DFT results

- (021) twin plane in monoclinic HfO2: PBEsol (remark: from thin grains and few k-points, so it can be tenths of an eV off) highest filled level measured from the bulk valence band maximum -0.11 eV, lowest unoccupied level relative to the bulk conduction band minimum 0.03 eV
- Σ11 (995)/(-3 -3 13)[1-10] asymmetric tilt grain boundary in diamond-cubic Si: r²SCAN (remark: from thin grains and few k-points, so it can be tenths of an eV off) highest filled level measured from the bulk valence band maximum -0.06 eV, lowest unoccupied level relative to the bulk conduction band minimum 0.03 eV
- the Σ99 (557)[1-10] symmetric tilt grain boundary in diamond-cubic Ge: r²SCAN (remark: from thin grains and few k-points, so it can be tenths of an eV off; a lower structure may exist; may depend on the cell's size) highest filled level measured from the bulk valence band maximum -0.19 eV, lowest unoccupied level relative to the bulk conduction band minimum -0.02 eV
- Σ9 (111)/(-1-15)[1-10] asymmetric tilt grain boundary in diamond-cubic C: PBEsol (remark: from thin grains and few k-points, so it can be tenths of an eV off; the two grains' band edges are offset, which narrows the gap; the boundary was relaxed in a higher electronic state) highest filled level measured from the bulk valence band maximum 0.32 eV, lowest unoccupied level relative to the bulk conduction band minimum -2.81 eV
- (212) twin boundary in rutile SnO2: r²SCAN (remark: from thin grains and few k-points, so it can be tenths of an eV off; the two grains' band edges are offset, which narrows the gap) highest filled level measured from the bulk valence band maximum -0.06 eV, lowest unoccupied level relative to the bulk conduction band minimum -0.03 eV
- Σ27 (115)[1-10] symmetric tilt grain boundary in rock-salt MgO: PBEsol (remark: from thin grains and few k-points, so it can be tenths of an eV off; the two grains' band edges are offset, which narrows the gap) highest filled level measured from the bulk valence band maximum 0.01 eV, lowest unoccupied level relative to the bulk conduction band minimum -1.18 eV
- (101) twin plane in monoclinic ZrO2: r²SCAN (remark: from thin grains and few k-points, so it can be tenths of an eV off; a lower structure may exist) highest filled level measured from the bulk valence band maximum -0.03 eV, lowest unoccupied level relative to the bulk conduction band minimum 0.16 eV
- (211) twin boundary in rutile TiO2: r²SCAN (remark: from thin grains and few k-points, so it can be tenths of an eV off; may depend on the cell's size) highest filled level measured from the bulk valence band maximum -0.06 eV, lowest unoccupied level relative to the bulk conduction band minimum 0.09 eV